Calculated properties

At the r2SCAN level, Li6Mn4Sb5 (I-4) shows a ΔEf of -0.48 eV atom⁻¹.
According to r2SCAN, Na4CrSe2Br3 (R-3m) has a ΔEf of -1.49 eV atom⁻¹.
According to r2SCAN, LaVO3 (Imma) has a ΔEf of -3.29 eV atom⁻¹.
According to r2SCAN+rVV10, ReMn2CuH6 (Fm-3m) has a ΔEf of 0.10 eV atom⁻¹.